First-principles data

Task: estimate the HSE06 result for KLiTe2 in I-4m2.
Answer: computed lowest direct bandgap 1.12 eV and computed energy gap including spin-orbit interaction 0.84 eV

Task: estimate the HSE06+D3 result for bismuth trisulfide in R3̄m.
Answer: computed lowest direct bandgap 1.11 eV and calculated density 6.90 g/cm3
In the lab, Bi2S3 (Pnma) shows a smallest direct gap of 1.7 eV (electrodeposited film). In the lab, Bi2S3 (orthorhombic, Pnma) shows a density of 6.78 g/cm³ (298 K).